Simulation summary

crystal, system, functional, remark, "log10(reaction probability per collision from the gas) at 300 °C, site blocking by the layer ignored"
the reaction SiCl4* → SiCl3* + Cl* on Si-terminated NbSi2(10-12) precovered with 6.5 CH3 per nm², 1.53 nm² cell, harmonic transition-state theory on optB88-vdW//rev-vdW-DF2, "the same calculation in rev-vdW-DF2 missed its lab check on clean surfaces' barriers; the barrier may be too high, as the path starts above the reactants' lowest state; the surface itself rearranges; may include a further rebuilding of the surface; the barrier may be too low, as DFT didn't follow the whole path; may be too fast, as any rise to the separated fragments isn't counted", -11.2
reaction N2H4* → 2 NH2* on Ru(10-15) precovered with 1.2 chd per nm², "1.69 nm² cell, chd: 1,3-cyclohexadiene", harmonic transition-state theory on rev-vdW-DF2, this method missed its lab check on clean surfaces' barriers; any barrier to entering the layer is left out, 0.0